Calculated properties

| compound | space group | case | theory | result |
|---|---|---|---|---|
| anti-K2NiF4-type Ca4As2O | - | - | r2SCAN | net magnetic moment 0.00 μB/atom |
| Ba2Y2O5 | C2/m | Ca_{Y} defect | r²SCAN, against HSE06's band edges | defect's deepest level, from the nearer band edge 0.99 eV; dopant acceptor level above the valence-band top 0.99 eV |